compound; symmetry; functional; magnetic moment [μB per atom]
Cs2NaGdF6; Fm-3m; r2SCAN; 0.70
YCo4Si2; P42/mnm; r2SCAN; 0.79
GdSSe2; Cmcm; r2SCAN+rVV10; 0.00
Co2RuW; P4/mmm; r2SCAN; 0.00
CuF6Ti; P-1; r2SCAN+U; 0.00
F8GaMnNa2; Cmmm; r2SCAN+U; 0.00
KMnO8Se2; P-1; r2SCAN; 0.00
CaNp3O12Rb2; C2/m; r2SCAN+U; 0.06
NiO6Sc2Sn; R3; r2SCAN+U; 0.00
Br4CdCu; P2_1/c; r2SCAN+rVV10; 0.00
Br2Cl4Cs2Re; I4/mmm; r2SCAN+rVV10; 0.00
TaNi2Se6; C2/m; r2SCAN+rVV10; 0.10
BiPu3Se8Tl3; R-3m; r2SCAN+rVV10; 0.00
CeMg2Si2; P4/mmm; r2SCAN; 0.00
B6Cr2Eu; Immm; r2SCAN; 0.00
CuSnTi; P6_3/mmc; r2SCAN; 0.00
U2Ru3Be; R-3m; r2SCAN; 0.39
BiF6Mo; R-3; r2SCAN+U; 0.38
AgLa5Sn2; I4/mmm; r2SCAN; 0.00
NpPdSe3Sr; P2_1/m; r2SCAN+rVV10; 0.58
BiF8NaPd2; I422; r2SCAN; 0.00
LiMn2ZrSe6; P-3m1; r2SCAN+rVV10; 0.70
RbTlCoI4; P21/m; r2SCAN+U+rVV10; 0.00
Cl8IrLi2Na; P-1; r2SCAN+rVV10; 0.00